First-principles data

compound & system & method & remark & result \\
\hline
gas-phase dissociative ionization e⁻ + BHEt2 → BHEt + C2H5⁺ + 2 e⁻ & - & B2GP-PLYP-D3(BJ)//ωB97X-D3(BJ) & not checked against measurements & thermochemical threshold energy at 0 K 12.27 eV \\
monolayer MoS$_2$ with 11.5 S per nm² replaced by O & reaction S(surface) + H2O(g) → O(surface) + H2S(g), A = 1.40 nm² per surface cell & rev-vdW-DF2//r²SCAN+rVV10 & not checked against measurements & mean reaction energy (from zero up to this coverage) 1.37 eV; mean reaction energy (from 8.6 per nm² up to this coverage) 1.57 eV \\
interstitial Pb atom in fluorinated silicate glass (SiOF) containing 7% F & q = +1 e, averaged over the simulation cells & HSE06 on r²SCAN geometries & not checked against measurements; the glass is a bond-switching model & barrier to migrate 10 Å from its lowest site 1.29 eV \\
low-density a-InGaZnO$_4$ model with ρ = 5.53 g·cm⁻³ & H atom (of a hydroxyl; nearest O at 0.987 and 1.80 Å; its O has Zn at 1.96 Å (which has 5 O), In at 2.14 Å (5 O)) at interstitial H (charge -1; as a hydroxyl; nearest metals Zn at 2.3 Å, In at 2.6 Å, Zn at 2.9 Å, In at 2.9 Å and Ga at 2.9 Å) & HSE06 on r²SCAN geometries & such values missed their lab check, which had only other elements; a learned potential made the glass; metals trap two of the electrons, and in HSE06 such forms are almost never as stable as charge +1 & quadrupole coupling C_Q of ²H 0.230 MHz; field-gradient asymmetry η 0.04 \\
reaction Ti(NH3)(Cp)* → Ti(NH2)(Cp)* + H* on N/Ti-terminated TiN(100) & - & r²SCAN+rVV10//rev-vdW-DF2 & the same calculation in rev-vdW-DF2 missed its lab check & activation barrier from the adsorbed reactant 0.36 eV \\
gaseous Se(iPr)2⁺ & doublet, cation of: diisopropylselenium & ωB97X-D3(BJ) & - & Se-C distance (center to ligand) 1.945 Å; C-Se-C angle 104 degrees \\
a-In–Ga–Zn–O with cation ratio In:Ga:Zn = 3:1:2 & In atom (neighbours O at 2.10, 2.16, 2.16 and 2.24 Å; nearest metal Zn at 3.01 Å; 2.1 Å from the defect) with the most spin in its sphere at an O vacancy (charge +1; the missing O was bonded to 3 In and 1 Zn; nearest metals Zn at 1.7 Å, In at 2.1 Å, In at 2.4 Å, In at 2.7 Å and In at 3.4 Å) & r²SCAN & not checked against measurements; a learned potential made the glass; it may ionize in a larger cell; this method's Ga and In couplings were 30 to 70% too small in two measured radicals; the isotropic part lacks core polarization; this form is never the stable one in HSE06 & isotropic ¹¹⁵In hyperfine coupling 3123 MHz; principal ¹¹⁵In hyperfine value (smallest in size) 3057 MHz; principal ¹¹⁵In hyperfine value (middle in size) 3062 MHz; principal ¹¹⁵In hyperfine value (largest in size) 3251 MHz \\
gas-phase DEA reaction GeCl$_2$I + e⁻ → GeClI + Cl⁻ & - & B2GP-PLYP-D3(BJ)//ωB97X-D3(BJ) & not checked against measurements & thermochemical threshold energy at 0 K -1.44 eV \\
OH-terminated amorphous Ta$_2$O$_5$ (4.7 OH nm⁻²) & (benzene)(1,3-cyclohexadiene)ruthenium adsorbed, A = 1.27 nm², P = 10 Pa & transition-state theory on ωB97M-V//r²SCAN+rVV10 & not checked against measurements; one patch of a glass that a learned potential made; the slab has a lower form & log10 of the equilibrium fractional coverage by the intact molecule, ignoring reactions (250 °C) -2.0 \\
gaseous NbH3⁺ & doublet, cation of: niobium trihydride & ωB97X-D3(BJ) & - & harmonic wavenumber (mode 1 of 6 in ascending order) 442 cm-1; harmonic wavenumber (mode 2 of 6 in ascending order) 496 cm-1; harmonic wavenumber (mode 3 of 6 in ascending order) 682 cm-1; harmonic wavenumber (mode 4 of 6 in ascending order) 1941 cm-1; harmonic wavenumber (mode 5 of 6 in ascending order) 1972 cm-1; harmonic wavenumber (mode 6 of 6 in ascending order) 2015 cm-1 \\
Ru(0001) slab with a single I-for-Ru substitution at 2.1 Å depth & - & RPBE on rescaled rev-vdW-DF2 geometries & the same calculation in rev-vdW-DF2 missed its lab check on pure metals & substitution energy (I taken from gaseous HI minus ½ H2, Ru returned to solid Ru) 4.25 eV; segregation energy (from the like site 4.2 Å deep, negative if this site is favored) 0.07 eV \\
single H trapped at an O vacancy in amorphous Ga–Zn–O with an Ga:Zn cation ratio of 1:5 & 5-site average, local environment 1 Ga + 2 Zn & HSE & a learned potential made the glass; not checked against measurements; the RPA puts such levels lower in energy; some of its traps are shallow in r2SCAN, and may ionise in a larger cell & transition level below conduction band (+1/-1) -0.64 eV; transition level below conduction band (+1/-1, after any downhill hop at each charge) -0.73 eV \\
hydroxylated β-Ga2O3(010), with 5.8 terminal OH and 5.8 bridging OH per nm², after replacing 8.7 OH per nm² by Br & 1.37 nm² cell & HSE06//r²SCAN+rVV10 & a rebuilt layer, which a real surface needn't reach & highest occupied level of the slab's upper half (relative to vacuum) -8.09 eV; lowest unoccupied level of the slab's upper half (relative to vacuum) -4.90 eV \\
dissociative (e,2e) reaction of gas-phase CH$_2$FCl leading to neutral CH$_2$Cl and the F⁺ ion & - & PBE0-D3(BJ)//ωB97X-D3(BJ) & - & thermochemical threshold energy at 0 K 21.99 eV \\
chlorine incorporated in place of oxygen in an amorphous In-Ga-O network (In-to-Ga ratio of 3 to 1) & at an O site with original bond lengths of 1.84 and 1.88 Å (Ga–O) and 2.18 Å (In–O), E$_F$ at the CBM, relative to ½Cl$_2$ and ½O$_2$ & r²SCAN & a learned potential made the glass; not checked against measurements; one site in one model; the ion has left its site, so it's more like an interstitial near a neutral vacancy; in a larger cell the conduction band may take its electrons & formation energy (charge -1) 3.68 eV \\
hydrolytic cleavage of the gallium–arsenic bond of the GaAs model compound Ga(OH)$_2$(H$_2$O)-AsH$_2$ by H$_3$O⁺ in aqueous acid & extra explicit H2O: 3, etchant: 1 mol/L, reaction type: hydrolysis & LC-ωPBE-D3(BJ)/SMD//B3LYP-D4 & this method missed its lab check; the metal has fewer neighbors than in many solids, so may react far more easily than its film; the metal may hold too few waters; ωB97M-V's barriers on metals are below measured ones & Gibbs energy barrier at 25 °C (largest rise from the reactants or any minimum reached first) 55.6 kJ/mol; log10 of the Eyring rate per bond in s⁻¹ (25 °C, 1 mol/L of etchant) 3.1 \\
gas-phase reaction SiF3N(CH3)2 → SiF3N(CH2)(CH3) + H & - & a collision-limit estimate on ωB97M(2)//PBE0-D3(BJ) with Lindemann falloff & not checked against measurements & log10 of an upper bound on the rate constant in s⁻¹ (300 °C, in 100 Pa of N2) -18.4 \\
α-quartz SiO2(10-10) with 7.6 vicinal silanols per nm² & etch step (*O)3Si(OH) + HF(g) → (*O)3SiF + H2O(g) (HF replacing OH, with a neighbouring group of the surface as the proton's relay), 1.31 nm² cell & transition-state theory on HSE06-D3(BJ)//r²SCAN+rVV10 & r2SCAN+rVV10 missed its lab check on barriers; a higher saddle may lie on the way & log10 of the rate of crossing the barrier in s⁻¹ (from the gas at 1 Torr, per free site, 25 °C) -16.6; log10 of the rate of crossing the barrier in s⁻¹ (from the gas at 1 Torr, per free site, 250 °C) -8.6; log10 of the rate of crossing the barrier in s⁻¹ (from the gas at 1 Torr, per free site, 600 °C) -4.3; log10 of the rate constant of crossing the barrier in s⁻¹ (from the adsorbed state, 25 °C) -16.6; log10 of the rate constant of crossing the barrier in s⁻¹ (from the adsorbed state, 250 °C) -4.2; log10 of the rate constant of crossing the barrier in s⁻¹ (from the adsorbed state, 600 °C) 2.5 \\
β-Si3N4(0001) with 6.0 NH2 and 6.0 NH per nm² & reaction N-H* + SiMe2(NMe2)2 → N-SiMe(NMe2)2* + CH4 (first ligand exchange), 1.50 nm² cell & ωB97M-V//r²SCAN+rVV10 with a CCSD(T) cluster correction & r2SCAN+rVV10 missed its lab check on barriers & activation barrier (from the adsorbed state) 2.71 eV; transition-state energy (relative to the separated reactants) 2.07 eV; reverse barrier (from the adsorbed products) 3.51 eV; overall barrier (largest rise from any state to a later one, desorption included) 2.71 eV \\
Gd,Ce-codoped m-Hf$_{0.5}$Zr$_{0.5}$O$_2$ (P21/c), 12.5% Gd and 6.25% Ce per cation site, compensating V_O on 3.12% of O sites & fully relaxed, single Hf$_{13}$Zr$_{13}$Gd$_4$Ce$_2$O$_{62}$ SQS & r²SCAN+rVV10 & - & mean Bader charge of Gd 2.21 e; mean Bader charge of Hf 2.71 e; mean Bader charge of Zr 2.67 e; mean Bader charge of Ce 2.38 e; mean Bader charge of O -1.35 e \\
tetragonal (P42/nmc) Hf0.5Zr0.5O2 with Ge on 6.25% of the cation sites & clamped to the polar phase's (111) plane at -2% biaxial strain, in its own lowest orientation, one quasi-random Hf15Zr15Ge2O64 cell & r²SCAN & not checked against measurements; the tetragonal cell is distorted, and is tetragonal only on average & mean optical permittivity 4.81 \\
gas-phase dissociation ReO2(OMe) → ReO(OMe) + O & - & r²SCAN-D4//ωB97X-D3(BJ) & not checked against measurements & bond dissociation energy at 0 K 7.22 eV \\
elementary step CH$_3$NH$_2$* + * → CH$_3$NH* + H* on Mo(321) & - & rev-vdW-DF2 & - & N-H distance in the transition state (breaking bond) 1.37 Å; magnitude of the transition state's imaginary frequency (rigid slab) 1230 cm-1; net Bader charge on the adsorbate in the transition state -0.28 e; zero-point correction to the forward barrier -0.18 eV \\
OH-terminated amorphous Al$_2$O$_3$ (7.2 OH nm⁻²) & MoO2Br2 adsorbed on a full inhibitor layer of aniline (bound by aniline + OH* → C6H6N* + H2O; 4.5 per nm²), slab cell with a surface area of 1.11 nm² & optB88-vdW//r²SCAN+rVV10 & not checked against measurements; one patch of a glass that a learned potential made; the slab has a lower form & molecular adsorption energy (negative if bound) -0.41 eV \\
gas-phase reaction ZrF4(AsH3) → ZrF4 + AsH3 & - & PBE0-D3(BJ) & not checked against measurements & bond dissociation enthalpy at 298 K 27.4 kJ/mol; reaction entropy at 298 K and 1 bar 122 J/(mol K) \\
Al atom occupying an W site in amorphous Ta$_{40}$W$_{35}$Si$_{25}$ & arithmetic mean over sites & PBEsol on r²SCAN geometries & not checked against measurements; a learned potential made the glass; only 1 site gave a value; sites were chosen for an easy hop of the host's atom & binding energy to a neighbouring W vacancy (positive if they attract) 0.08 eV; barrier to hop into a neighbouring W vacancy 1.76 eV; activation energy of the vacancy hop relative to W's own (barrier difference less binding) -1.06 eV \\
aluminum nitride (AlN) & Ag substituting for Al, charge -2, atom: N with 3 Al at 1.80 to 1.81 Å and 1 Ag at 2.24 Å, 2.2 Å from the defect & r²SCAN ΔSCF & such values missed their lab check & core-level N 1s binding-energy shift (relative to the perfect crystal) -2.06 eV; initial-state part of the N 1s shift (relative to the perfect crystal) -1.86 eV; final-state (screening) part of the N 1s shift (relative to the perfect crystal) -0.20 eV \\
Si(111) terminated with one H per outermost Si atom & etch step (*Si)3SiH + Cl2(g) → (*Si)3SiCl + HCl(g) (Cl2 replacing H), A = 1.15 nm² per surface cell & rev-vdW-DF2//r²SCAN+rVV10 & r2SCAN+rVV10 missed its lab check on barriers; a lower path may exist & activation barrier (from the adsorbed state) 0.35 eV; transition-state energy (relative to the separated reactants) 0.10 eV; reverse barrier (from the adsorbed products) 2.81 eV; overall barrier (largest rise from any state to a later one, desorption included) 0.35 eV \\
the reaction Ta(NH2)(Cp)* → Ta(Cp)* + NH2* on N-terminated ε-TaN(10-11) & - & harmonic transition-state theory on r²SCAN+rVV10//rev-vdW-DF2 & the same calculation in rev-vdW-DF2 missed its lab check on barriers & log10 of the forward rate constant in s⁻¹ (200 °C) 6.9; log10 of the forward rate constant in s⁻¹ (300 °C) 8.0; log10 of the forward rate constant in s⁻¹ (400 °C) 8.8; log10 of the backward rate constant in s⁻¹ (300 °C, per site at unit coverages) 4.4 \\
substitutional defect Ti_Te in an unsupported 2H-MoTe$_2$ sheet one monolayer thick & - & rev-vdW-DF2 & - & most stable charge with Fermi level in mid gap 0.00 e \\
Pd grain boundary diffusion along the Σ9 (221)[1$\bar{1}$0] symmetric tilt boundary in fcc Au & - & GGA-PBEsol & the same calculation in r2SCAN missed its lab check & segregation energy from its most stable site in bulk Au (negative if bound) 0.03 eV \\
α-AlF$_3$(01$\bar{1}$2) with an added AlF$_3$ monomer & ligand transfer F* + GaCl3 → Cl* + GaFCl2, which hands Cl to the added Al atom (originally bonded to 5 F), A = 1.92 nm² per surface cell & r²SCAN+rVV10 & this method missed its lab check on barriers; a higher saddle may lie on the way; a lower path may exist; the barrier may be largely the molecule's release from another site & activation barrier (from the adsorbed state) 2.07 eV; transition-state energy (relative to the separated reactants) 0.05 eV; reverse barrier (from the adsorbed products) 1.05 eV; overall barrier (largest rise from any state to a later one, desorption included) 2.69 eV \\